Simulation summary

formula  space group  theory  result
Ti3SiC  Cmcm  r²SCAN  bare plasma frequency ω_pl 3.85 eV; r.m.s. Fermi speed 3.51 ×10⁵ m/s; ρ_0λ product 12.4 ×10⁻¹⁶ Ω m²; lowest free-carrier plasma energy 2.60 eV; maximum plasma energy ħω_p 5.31 eV; ρλ product along the best axis 6.68 ×10⁻¹⁶ Ω m²
YMgNi4Sn2 intermetallic  R-3m  r²SCAN  bare plasma frequency ω_pl 5.06 eV; r.m.s. Fermi speed 5.03 ×10⁵ m/s; ρ_0λ product 10.3 ×10⁻¹⁶ Ω m²; lowest free-carrier plasma energy 4.30 eV; maximum plasma energy ħω_p 5.39 eV; ρλ product along the best axis 9.04 ×10⁻¹⁶ Ω m²
TiVB4  P6/mmm  r²SCAN  bare plasma frequency ω_pl 5.64 eV; r.m.s. Fermi speed 5.60 ×10⁵ m/s; ρ_0λ product 8.88 ×10⁻¹⁶ Ω m²; lowest free-carrier plasma energy 5.38 eV; maximum plasma energy ħω_p 5.76 eV; ρλ product along the best axis 8.37 ×10⁻¹⁶ Ω m²
Hf2Rh2Ag intermetallic  P4/mbm  r²SCAN  bare plasma frequency ω_pl 3.72 eV; r.m.s. Fermi speed 3.80 ×10⁵ m/s; ρ_0λ product 14.9 ×10⁻¹⁶ Ω m²; lowest free-carrier plasma energy 2.95 eV; maximum plasma energy ħω_p 4.05 eV; ρλ product along the best axis 13.2 ×10⁻¹⁶ Ω m²
SrIrO3  C2/c  r²SCAN  bare plasma frequency ω_pl 2.91 eV; r.m.s. Fermi speed 3.46 ×10⁵ m/s; ρ_0λ product 23.8 ×10⁻¹⁶ Ω m²; lowest free-carrier plasma energy 0.76 eV; maximum plasma energy ħω_p 4.80 eV; ρλ product along the best axis 9.93 ×10⁻¹⁶ Ω m²
ZrMoAl intermetallic  Amm2  r²SCAN  bare plasma frequency ω_pl 2.30 eV; r.m.s. Fermi speed 2.04 ×10⁵ m/s; ρ_0λ product 21.1 ×10⁻¹⁶ Ω m²; lowest free-carrier plasma energy 2.20 eV; maximum plasma energy ħω_p 2.35 eV; ρλ product along the best axis 20.3 ×10⁻¹⁶ Ω m²
Sc3Co7Zn2 intermetallic  R-3m  r²SCAN  bare plasma frequency ω_pl 3.30 eV; r.m.s. Fermi speed 2.99 ×10⁵ m/s; ρ_0λ product 16.1 ×10⁻¹⁶ Ω m²; lowest free-carrier plasma energy 3.09 eV; maximum plasma energy ħω_p 3.68 eV; ρλ product along the best axis 15.9 ×10⁻¹⁶ Ω m²
VPd9Ga2  P4/mmm  r²SCAN  bare plasma frequency ω_pl 2.97 eV; r.m.s. Fermi speed 2.67 ×10⁵ m/s; ρ_0λ product 16.4 ×10⁻¹⁶ Ω m²; lowest free-carrier plasma energy 2.20 eV; maximum plasma energy ħω_p 3.29 eV; ρλ product along the best axis 13.6 ×10⁻¹⁶ Ω m²
Pu3Ga4Al7 intermetallic  C2/m  r²SCAN  bare plasma frequency ω_pl 1.64 eV; r.m.s. Fermi speed 1.96 ×10⁵ m/s; ρ_0λ product 41.1 ×10⁻¹⁶ Ω m²; lowest free-carrier plasma energy 1.38 eV; maximum plasma energy ħω_p 1.77 eV; ρλ product along the best axis 35.8 ×10⁻¹⁶ Ω m²
L12 PdAu3  Pm-3m  r²SCAN  bare plasma frequency ω_pl 7.36 eV; r.m.s. Fermi speed 10.6 ×10⁵ m/s; ρ_0λ product 9.90 ×10⁻¹⁶ Ω m²
Sc6CSe2  P21/c  r²SCAN  bare plasma frequency ω_pl 1.49 eV; r.m.s. Fermi speed 1.39 ×10⁵ m/s; ρ_0λ product 33.9 ×10⁻¹⁶ Ω m²; lowest free-carrier plasma energy 1.35 eV; maximum plasma energy ħω_p 1.60 eV; ρλ product along the best axis 29.0 ×10⁻¹⁶ Ω m²
calcium magnesium platinum silicide (Ca2MgPt3Si4)  P-4m2  r²SCAN  bare plasma frequency ω_pl 5.01 eV; r.m.s. Fermi speed 6.59 ×10⁵ m/s; ρ_0λ product 13.5 ×10⁻¹⁶ Ω m²; lowest free-carrier plasma energy 3.87 eV; maximum plasma energy ħω_p 5.49 eV; ρλ product along the best axis 11.5 ×10⁻¹⁶ Ω m²
Sc5CoCu4 intermetallic  P4/mmm  r²SCAN  bare plasma frequency ω_pl 4.31 eV; r.m.s. Fermi speed 4.48 ×10⁵ m/s; ρ_0λ product 12.7 ×10⁻¹⁶ Ω m²; lowest free-carrier plasma energy 2.44 eV; maximum plasma energy ħω_p 4.99 eV; ρλ product along the best axis 9.69 ×10⁻¹⁶ Ω m²
ZrW14Mo intermetallic  Cmmm  r²SCAN  bare plasma frequency ω_pl 6.32 eV; r.m.s. Fermi speed 8.23 ×10⁵ m/s; ρ_0λ product 10.9 ×10⁻¹⁶ Ω m²; lowest free-carrier plasma energy 6.22 eV; maximum plasma energy ħω_p 6.44 eV; ρλ product along the best axis 10.4 ×10⁻¹⁶ Ω m²
lanthanum platinum tin silicide (La2Pt4SnSi3)  P-4m2  r²SCAN  bare plasma frequency ω_pl 4.54 eV; r.m.s. Fermi speed 5.26 ×10⁵ m/s; ρ_0λ product 13.5 ×10⁻¹⁶ Ω m²; lowest free-carrier plasma energy 2.69 eV; maximum plasma energy ħω_p 5.22 eV; ρλ product along the best axis 10.4 ×10⁻¹⁶ Ω m²
Ni3Ga2Al intermetallic  P-3m1  r²SCAN  bare plasma frequency ω_pl 7.10 eV; r.m.s. Fermi speed 7.60 ×10⁵ m/s; ρ_0λ product 7.55 ×10⁻¹⁶ Ω m²; lowest free-carrier plasma energy 7.09 eV; maximum plasma energy ħω_p 7.12 eV; ρλ product along the best axis 7.51 ×10⁻¹⁶ Ω m²
BaIrIn3 intermetallic  Pnma  r²SCAN  bare plasma frequency ω_pl 3.24 eV; r.m.s. Fermi speed 4.49 ×10⁵ m/s; ρ_0λ product 22.4 ×10⁻¹⁶ Ω m²; lowest free-carrier plasma energy 2.69 eV; maximum plasma energy ħω_p 4.12 eV; ρλ product along the best axis 14.4 ×10⁻¹⁶ Ω m²
YSc3Rh4  R-3m  r²SCAN  bare plasma frequency ω_pl 4.72 eV; r.m.s. Fermi speed 6.88 ×10⁵ m/s; ρ_0λ product 15.7 ×10⁻¹⁶ Ω m²; lowest free-carrier plasma energy 4.72 eV; maximum plasma energy ħω_p 4.73 eV; ρλ product along the best axis 15.7 ×10⁻¹⁶ Ω m²
MoEuON2  P1  r²SCAN  bare plasma frequency ω_pl 1.40 eV; r.m.s. Fermi speed 1.12 ×10⁵ m/s; ρ_0λ product 55.1 ×10⁻¹⁶ Ω m²; lowest free-carrier plasma energy 0.63 eV; maximum plasma energy ħω_p 2.25 eV; ρλ product along the best axis 33.4 ×10⁻¹⁶ Ω m²
Ag6ZnAl2 intermetallic  C2/c  r²SCAN  bare plasma frequency ω_pl 6.86 eV; r.m.s. Fermi speed 11.4 ×10⁵ m/s; ρ_0λ product 12.3 ×10⁻¹⁶ Ω m²; lowest free-carrier plasma energy 6.51 eV; maximum plasma energy ħω_p 7.06 eV; ρλ product along the best axis 11.7 ×10⁻¹⁶ Ω m²
HgGeSe  P21/m  r2SCAN+rVV10  bare plasma frequency ω_pl 3.23 eV; r.m.s. Fermi speed 10.6 ×10⁵ m/s; ρ_0λ product 53.0 ×10⁻¹⁶ Ω m²; lowest free-carrier plasma energy 2.48 eV; maximum plasma energy ħω_p 3.55 eV; ρλ product along the best axis 43.4 ×10⁻¹⁶ Ω m²
chromium manganese carbide (Cr2MnC2)  Cmcm  r²SCAN  bare plasma frequency ω_pl 2.74 eV; r.m.s. Fermi speed 2.11 ×10⁵ m/s; ρ_0λ product 15.4 ×10⁻¹⁶ Ω m²; lowest free-carrier plasma energy 1.91 eV; maximum plasma energy ħω_p 3.09 eV; ρλ product along the best axis 11.9 ×10⁻¹⁶ Ω m²
Y2Zn6Al  C2/m  r²SCAN  bare plasma frequency ω_pl 4.83 eV; r.m.s. Fermi speed 6.11 ×10⁵ m/s; ρ_0λ product 13.7 ×10⁻¹⁶ Ω m²; lowest free-carrier plasma energy 4.40 eV; maximum plasma energy ħω_p 5.13 eV; ρλ product along the best axis 12.5 ×10⁻¹⁶ Ω m²
YPd2Cu intermetallic  I4/mmm  r²SCAN  bare plasma frequency ω_pl 5.08 eV; r.m.s. Fermi speed 7.77 ×10⁵ m/s; ρ_0λ product 15.0 ×10⁻¹⁶ Ω m²; lowest free-carrier plasma energy 4.78 eV; maximum plasma energy ħω_p 5.65 eV; ρλ product along the best axis 11.7 ×10⁻¹⁶ Ω m²
rubidium sodium neptunium sulfide (Rb4NaNp3S8)  R-3m  r2SCAN+rVV10  bare plasma frequency ω_pl 0.45 eV; r.m.s. Fermi speed 0.95 ×10⁵ m/s; ρ_0λ product 261 ×10⁻¹⁶ Ω m²; lowest free-carrier plasma energy 0.08 eV; maximum plasma energy ħω_p 0.55 eV; ρλ product along the best axis 179 ×10⁻¹⁶ Ω m²
MgNi6In8 intermetallic  R-3  r²SCAN  bare plasma frequency ω_pl 4.58 eV; r.m.s. Fermi speed 6.52 ×10⁵ m/s; ρ_0λ product 16.4 ×10⁻¹⁶ Ω m²; lowest free-carrier plasma energy 4.11 eV; maximum plasma energy ħω_p 4.80 eV; ρλ product along the best axis 15.5 ×10⁻¹⁶ Ω m²
BaMgZn2Al intermetallic  I-4m2  r²SCAN  bare plasma frequency ω_pl 4.25 eV; r.m.s. Fermi speed 6.16 ×10⁵ m/s; ρ_0λ product 18.1 ×10⁻¹⁶ Ω m²; lowest free-carrier plasma energy 4.20 eV; maximum plasma energy ħω_p 4.34 eV; ρλ product along the best axis 17.8 ×10⁻¹⁶ Ω m²
copper tin telluride (Cu2SnTe3)  Fdd2  r2SCAN+rVV10  bare plasma frequency ω_pl 0.52 eV; r.m.s. Fermi speed 2.36 ×10⁵ m/s; ρ_0λ product 459 ×10⁻¹⁶ Ω m²; lowest free-carrier plasma energy 0.39 eV; maximum plasma energy ħω_p 0.64 eV; ρλ product along the best axis 325 ×10⁻¹⁶ Ω m²
copper chromium tin selenide (CuCr4SnSe8)  F-43m  r²SCAN  bare plasma frequency ω_pl 1.74 eV; r.m.s. Fermi speed 2.88 ×10⁵ m/s; ρ_0λ product 57.9 ×10⁻¹⁶ Ω m²; transport spin polarisation -39 %
Sr2Ag3Au intermetallic  Fmmm  r²SCAN  bare plasma frequency ω_pl 4.58 eV; r.m.s. Fermi speed 7.97 ×10⁵ m/s; ρ_0λ product 19.5 ×10⁻¹⁶ Ω m²; lowest free-carrier plasma energy 3.96 eV; maximum plasma energy ħω_p 4.94 eV; ρλ product along the best axis 17.0 ×10⁻¹⁶ Ω m²
CePtGa3  I4mm  r²SCAN  bare plasma frequency ω_pl 3.29 eV; r.m.s. Fermi speed 3.61 ×10⁵ m/s; ρ_0λ product 17.7 ×10⁻¹⁶ Ω m²; lowest free-carrier plasma energy 2.84 eV; maximum plasma energy ħω_p 3.50 eV; ρλ product along the best axis 16.2 ×10⁻¹⁶ Ω m²
Ba3Pt3Ga intermetallic  C2/m  r²SCAN  bare plasma frequency ω_pl 2.25 eV; r.m.s. Fermi speed 3.71 ×10⁵ m/s; ρ_0λ product 38.8 ×10⁻¹⁶ Ω m²; lowest free-carrier plasma energy 1.63 eV; maximum plasma energy ħω_p 2.56 eV; ρλ product along the best axis 31.3 ×10⁻¹⁶ Ω m²